First-principles data

Task: estimate the rev-vdW-DF2 result for the reaction Si3H8* → SiH3SiH2SiH2* + H* on Ni/Si-terminated NiSi(111) precovered with 2.6 PF3 per nm² (1.16 nm² cell).
Answer: dTS(Si-H), breaking bond 1.98 Å, absolute value of the transition-state imaginary frequency, frozen slab 474 1/cm, transition-state net Bader charge of the adsorbate -0.15 e and ZPE difference between transition state and initial state -0.09 eV